- rhombohedral Mn1 O3 Sr1 (No. 167): HSE06 (remark: not the ground state) density ρ 5.823 g/cc, average nearest-neighbor distance ⟨d_NN⟩ 2.036 Å, a 5.359 Å, c lattice constant 13.11 Å, average distance from the Mn site to its 6 nearest neighbors 1.896 Å
- orthorhombic C4 Fe1 O4 (No. 72), ε = +2% along [100], all other strain components zero: r2SCAN+rVV10 harmonic mean of the directional hole effective masses 2.795 m0, total energy per atom referenced to zero strain 0.030 meV per atom, axial stress under uniaxial loading (tensile positive) 0.460 GPa